ordered Hf$_{0.75}$Zr$_{0.25}$O$_{2}$ in No. 10 was studied in r2SCAN (remark: doubtful), where its mean electron mass equals 0.97 m_e. ScInAl$_{2}$O$_{6}$ in No. 164 was studied in PBEsol, where its mean electron mass equals 0.43 m_e. Mg3In2O6 in R3m was studied in LDA, where its mean electron mass equals 0.27 m_e. Rb$_{3}$NbSe$_{4}$ in No. 217 was studied in LDA, where its mean electron mass equals 0.81 m_e. ordered Cs$_{0.5}$Rb$_{0.5}$MgAs in No. 99 was studied in PBEsol, where its mean electron mass equals 0.14 m_e. Sr$_{2}$P$_{2}$O$_{2}$S$_{3}$ in No. 12 was studied in TASK, where its mean electron mass equals 0.45 m_e. Within r2SCAN, TiSiC$_{2}$ in No. 31 is found to have a mean electron mass of 0.56 m_e. Within PBEsol, CaYAgTe$_{3}$ in No. 63 is found to have a mean electron mass of 0.58 m_e. Sc2In3N5 in Imm2 was studied in r2SCAN, where its mean electron mass equals 0.27 m_e. Ba$_{2}$LuVO$_{6}$ in No. 225 was studied in HSE06, where its mean electron mass equals 0.90 m_e. ordered Sn$_{0.25}$Ge$_{0.75}$Se in No. 6 was studied in LDA, where its mean electron mass equals 0.31 m_e. Ca2OS in R-3m was studied in PBEsol, where its mean electron mass equals 0.46 m_e. Pb$_{3}$Zn$_{3}$Se$_{5}$Te in No. 156 was studied in LDA (remark: doubtful: the gap is so narrow that the bands may be inverted), where its mean electron mass equals 0.76 m_e. ordered Ge$_{2.5}$Sn$_{0.5}$N$_{4}$ in No. 166 was studied in PBEsol, where its mean electron mass equals 0.18 m_e. K$_{3}$In$_{2}$Br$_{5}$ in No. 139 was studied in PBEsol, where its mean electron mass equals 0.32 m_e. NaRb$_{2}$TlI$_{6}$ in No. 148 was studied in r2SCAN, where its mean electron mass equals 0.54 m_e. KGaO2 in P63/mmc was studied in PBEsol, where its mean electron mass equals 0.32 m_e. ordered Cd$_{0.25}$Hg$_{0.25}$Zn$_{0.5}$Te in No. 82 was studied in r2SCAN, where its mean electron mass equals 0.07 m_e. Within TASK, ordered TiPdGe$_{0.5}$Si$_{0.5}$ in No. 160 is found to have a mean electron mass of 1.20 m_e. CdZn4S3Se2 in R3m was studied in PBEsol, where its mean electron mass equals 0.12 m_e. Within r2SCAN, Mg$_{4}$BeSe$_{2}$Te$_{3}$ in No. 44 is found to have a mean electron mass of 0.24 m_e. Within r2SCAN, SrCd3S4 in P4/mmm is found to have a mean electron mass of 0.22 m_e. Within optB88-vdW, Na$_{2}$H$_{2}$SSe in No. 6 is found to have a mean electron mass of 0.31 m_e. CaSn$_{2}$Pb$_{2}$S$_{5}$ in No. 44 was studied in r2SCAN+rVV10, where its mean electron mass equals 0.24 m_e. Within mTASK, ordered GaP$_{0.4}$As$_{0.4}$Sb$_{0.2}$ in No. 44 (remark: doubtful) is found to have a mean electron mass of 0.10 m_e. Within r2SCAN+rVV10, YIn$_{2}$BiSeS$_{3}$ in No. 6 is found to have a mean electron mass of 0.26 m_e. CsKTe in F-43m was studied in mBEEF, where its mean electron mass equals 0.35 m_e. Within r2SCAN, ordered CsI$_{2.5}$Cl$_{0.5}$ in No. 166 is found to have a mean electron mass of 1.81 m_e. Within PBEsol, ordered AlP$_{0.25}$As$_{0.5}$Sb$_{0.25}$ in No. 121 is found to have a mean electron mass of 0.23 m_e. K3RbAu2P2 in Pm was studied in WC, where its mean electron mass equals 0.28 m_e. NaIrTe$_{2}$ in No. 160 was studied in LDA, where its mean electron mass equals 0.19 m_e. CdZn$_{5}$S$_{4}$Te$_{2}$ in No. 156 was studied in TASK, where its mean electron mass equals 0.23 m_e.